DFT results

the reaction CH3CH2CH2C* → CH3CH2CHC* + H* on Co/Si-terminated CoSi(100) / rev-vdW-DF2 / length of the breaking C-H bond in the transition state 1.83 angstrom / rigid-slab imaginary frequency at the first-order saddle point, given as a positive number 431 1/cm / net atomic Bader charges summed over the adsorbate in the transition state -1.09 e / ZPE(TS) − ZPE(reactant state) -0.14 eV
elementary step CH3* + * → CH2* + H* on NbSi2(10-12) with Si termination / rev-vdW-DF2 (remark: the barrier may be too low, as DFT didn't follow the whole path) / length of the breaking C-H bond in the transition state 1.76 angstrom / rigid-slab imaginary frequency at the first-order saddle point, given as a positive number 666 1/cm / net atomic Bader charges summed over the adsorbate in the transition state -1.20 e / ZPE(TS) − ZPE(reactant state) -0.14 eV
CH3C(a) → CH2C(a) + H(a) on the Si-terminated (112) face of the tetragonal polymorph of MoSi2 / rev-vdW-DF2 / length of the breaking C-H bond in the transition state 1.61 angstrom / rigid-slab imaginary frequency at the first-order saddle point, given as a positive number 1228 1/cm / net atomic Bader charges summed over the adsorbate in the transition state -1.78 e / ZPE(TS) − ZPE(reactant state) -0.18 eV
Langmuir–Hinshelwood step cyclo[C(CH2CH2)CH(O)CHCHCHCH](a) + O(a) → cyclo[C(CHCH2)CH(O)CHCHCHCH](a) + OH(a) over Ru(10-15) / rev-vdW-DF2 (remark: a lower path, on which other bonds change too, may exist) / length of the breaking C-H bond in the transition state 1.35 angstrom / forming H-O bond distance at the TS 1.19 angstrom / rigid-slab imaginary frequency at the first-order saddle point, given as a positive number 1306 1/cm / net atomic Bader charges summed over the adsorbate in the transition state -1.58 e / ZPE(TS) − ZPE(reactant state) -0.17 eV
surface reaction C2H2* + O* ⟶ CHC* + OH* on the Ir(211) slab / rev-vdW-DF2 / length of the breaking C-H bond in the transition state 1.60 angstrom / forming H-O bond distance at the TS 1.08 angstrom / rigid-slab imaginary frequency at the first-order saddle point, given as a positive number 420 1/cm / net atomic Bader charges summed over the adsorbate in the transition state -0.92 e / ZPE(TS) − ZPE(reactant state) -0.13 eV
reaction Ni(dmap)2* → Ni(CH3N(CH3)CH2C(CH3)O)(dmap)* + H* on Al/Ni-terminated NiAl(110), dmap: 1-dimethylamino-2-propoxide / rev-vdW-DF2 / length of the breaking C-H bond in the transition state 1.67 angstrom / rigid-slab imaginary frequency at the first-order saddle point, given as a positive number 795 1/cm / net atomic Bader charges summed over the adsorbate in the transition state -1.02 e / ZPE(TS) − ZPE(reactant state) -0.19 eV
the reaction CH2CHCCH* → CH2CHCC* + H* on Mo(110) / rev-vdW-DF2 / length of the breaking C-H bond in the transition state 1.45 angstrom / rigid-slab imaginary frequency at the first-order saddle point, given as a positive number 1043 1/cm / net atomic Bader charges summed over the adsorbate in the transition state -1.68 e / ZPE(TS) − ZPE(reactant state) -0.16 eV
elementary step CH3CCHCCH2* + * → CH2CCHCCH2* + H* on RuAl(100) with Al termination / rev-vdW-DF2 / length of the breaking C-H bond in the transition state 1.79 angstrom / rigid-slab imaginary frequency at the first-order saddle point, given as a positive number 818 1/cm / net atomic Bader charges summed over the adsorbate in the transition state -2.47 e / ZPE(TS) − ZPE(reactant state) -0.19 eV
reaction Rh(EtCp)(chd)* + O* → Rh(cyclo[CH2CHCHCHCHCH])(EtCp)* + OH* on Rh(211), chd: 1,3-cyclohexadiene / rev-vdW-DF2 (remark: the barrier may be too low, as DFT didn't follow the whole path; a much lower path may exist) / length of the breaking C-H bond in the transition state 1.36 angstrom / forming H-O bond distance at the TS 1.41 angstrom / rigid-slab imaginary frequency at the first-order saddle point, given as a positive number 1345 1/cm / net atomic Bader charges summed over the adsorbate in the transition state -0.22 e / ZPE(TS) − ZPE(reactant state) 0.00 eV
the reaction CH3* → CH2* + H* on Ni(111) / rev-vdW-DF2 / length of the breaking C-H bond in the transition state 1.74 angstrom / rigid-slab imaginary frequency at the first-order saddle point, given as a positive number 795 1/cm / net atomic Bader charges summed over the adsorbate in the transition state -0.36 e / ZPE(TS) − ZPE(reactant state) -0.14 eV
the reaction CH3C(O)CHC(CH2)O* + O* → CH2C(O)CHC(CH2)O* + OH* on Co(0001) / rev-vdW-DF2 (remark: the barrier may be too low, as DFT didn't follow the whole path) / length of the breaking C-H bond in the transition state 1.61 angstrom / forming H-O bond distance at the TS 1.09 angstrom / rigid-slab imaginary frequency at the first-order saddle point, given as a positive number 241 1/cm / net atomic Bader charges summed over the adsorbate in the transition state -1.96 e / ZPE(TS) − ZPE(reactant state) -0.10 eV
the reaction CH3CH(CH3)NCHCHNC(CH3)CH3* → CH3CH(CH3)NCHCHNC(CH2)CH3* + H* on Al/Co-terminated CoAl(110) / rev-vdW-DF2 (remark: the program warned about an electronic state) / length of the breaking C-H bond in the transition state 1.53 angstrom / rigid-slab imaginary frequency at the first-order saddle point, given as a positive number 868 1/cm / net atomic Bader charges summed over the adsorbate in the transition state -1.55 e / ZPE(TS) − ZPE(reactant state) -0.19 eV
the reaction cyclo[CH2CH2CH2CHCHCH]* → chd* + H* on Si-terminated TiSi(210) (axes b < c < a), chd: 1,3-cyclohexadiene / rev-vdW-DF2 / length of the breaking C-H bond in the transition state 1.69 angstrom / rigid-slab imaginary frequency at the first-order saddle point, given as a positive number 377 1/cm / net atomic Bader charges summed over the adsorbate in the transition state -1.30 e / ZPE(TS) − ZPE(reactant state) -0.16 eV
the reaction CCCHCHO* → CCCHCO* + H* on Cu(111) / rev-vdW-DF2 / length of the breaking C-H bond in the transition state 1.90 angstrom / rigid-slab imaginary frequency at the first-order saddle point, given as a positive number 323 1/cm / net atomic Bader charges summed over the adsorbate in the transition state -0.77 e / ZPE(TS) − ZPE(reactant state) -0.19 eV
elementary step CH2CHCHC* + * → CHCHCHC* + H* on CoSi2(111) with Si termination / rev-vdW-DF2 / length of the breaking C-H bond in the transition state 1.55 angstrom / rigid-slab imaginary frequency at the first-order saddle point, given as a positive number 892 1/cm / net atomic Bader charges summed over the adsorbate in the transition state -1.66 e / ZPE(TS) − ZPE(reactant state) -0.15 eV
the reaction CH3CH2CH3* → CH3CHCH3* + H* on N/Ti-terminated TiN(100) / rev-vdW-DF2 / length of the breaking C-H bond in the transition state 1.65 angstrom / rigid-slab imaginary frequency at the first-order saddle point, given as a positive number 230 1/cm / net atomic Bader charges summed over the adsorbate in the transition state -0.14 e / ZPE(TS) − ZPE(reactant state) -0.13 eV
elementary step CH2NH* + * → CHNH* + H* on W(110) / rev-vdW-DF2 / length of the breaking C-H bond in the transition state 1.63 angstrom / rigid-slab imaginary frequency at the first-order saddle point, given as a positive number 845 1/cm / net atomic Bader charges summed over the adsorbate in the transition state -1.08 e / ZPE(TS) − ZPE(reactant state) -0.11 eV
dissociation of adsorbed CH2NH2 into adsorbed CHNH2 and H on the Al/Ir-terminated IrAl(110) surface / rev-vdW-DF2 / length of the breaking C-H bond in the transition state 1.48 angstrom / rigid-slab imaginary frequency at the first-order saddle point, given as a positive number 708 1/cm / net atomic Bader charges summed over the adsorbate in the transition state -0.39 e / ZPE(TS) − ZPE(reactant state) -0.14 eV
the reaction CH3CH2CH2CH2* → CH3CH2CH2CH* + H* on Ni/Si-terminated NiSi(010) (axes b < a < c) / rev-vdW-DF2 / length of the breaking C-H bond in the transition state 1.91 angstrom / rigid-slab imaginary frequency at the first-order saddle point, given as a positive number 746 1/cm / net atomic Bader charges summed over the adsorbate in the transition state -1.14 e / ZPE(TS) − ZPE(reactant state) -0.17 eV
the reaction Pt(CH3)3(Cp)* → Pt(CH2)(CH3)2(Cp)* + H* on Si-terminated PtSi(011) (axes b < a < c) / rev-vdW-DF2 / length of the breaking C-H bond in the transition state 1.34 angstrom / rigid-slab imaginary frequency at the first-order saddle point, given as a positive number 736 1/cm / net atomic Bader charges summed over the adsorbate in the transition state -0.18 e / ZPE(TS) − ZPE(reactant state) -0.14 eV
the reaction Cu(dmap)2* → Cu(CH3N(CH3)CH2C(CH3)O)(dmap)* + H* on Al-terminated θ-CuAl2(001) precovered with 1.6 dmap per nm², 1.83 nm² cell, dmap: 1-dimethylamino-2-propoxide / rev-vdW-DF2 (remark: the layer rearranges into a higher form than its reference, and a lower one may exist) / length of the breaking C-H bond in the transition state 1.98 angstrom / rigid-slab imaginary frequency at the first-order saddle point, given as a positive number 578 1/cm / net atomic Bader charges summed over the adsorbate in the transition state -2.79 e / ZPE(TS) − ZPE(reactant state) -0.23 eV
surface reaction CH3CH(CH3)NC(CH3)NC(CH2)CH3* → CH3C(CH2)NC(CH3)NC(CH3)CH3* + H* on the Ni-terminated δ-Ni2Si(100) surface (axes b < a < c) / rev-vdW-DF2 / length of the breaking C-H bond in the transition state 1.59 angstrom / rigid-slab imaginary frequency at the first-order saddle point, given as a positive number 728 1/cm / net atomic Bader charges summed over the adsorbate in the transition state -0.85 e / ZPE(TS) − ZPE(reactant state) -0.16 eV
the reaction cyclo[CH2CH2CH2CH2CH2CH]* → cyclo[CH2CH2CH2CH2CHCH]* + H* on Al-terminated Al3Ti(110) / rev-vdW-DF2 / length of the breaking C-H bond in the transition state 1.59 angstrom / rigid-slab imaginary frequency at the first-order saddle point, given as a positive number 919 1/cm / net atomic Bader charges summed over the adsorbate in the transition state -0.82 e / ZPE(TS) − ZPE(reactant state) -0.18 eV
the reaction CH3CH2CH2CH3* → CH3CH2CH2CH2* + H* on Si-terminated C49-TiSi2(021) (axes a < c < b) / rev-vdW-DF2 / length of the breaking C-H bond in the transition state 2.16 angstrom / rigid-slab imaginary frequency at the first-order saddle point, given as a positive number 84 1/cm / net atomic Bader charges summed over the adsorbate in the transition state -0.94 e / ZPE(TS) − ZPE(reactant state) -0.13 eV